r2SCAN+rVV10 gives the reaction As-Se + H2 → As-H + H-Se of one molecule with one As-Se bond in amorphous As2Se3 (at one 2.42 Å bond picked as typical, with the attacked As bonded to 3 Se, and the leaving Se to 2 As at an angle of 91° to the bond, with the molecule beside it, before it reacts) (remark: a learned potential made the glass) a leaving-group distance d(As–Se_lg) at the attacked As of 2.42 angstrom, a separation between the As under attack and the incoming molecule's attacking H of 3.38 angstrom, a d(H_attacking–H_transferred) of 0.75 angstrom and a Se(leaving)–H(transferred) distance of 5.69 angstrom.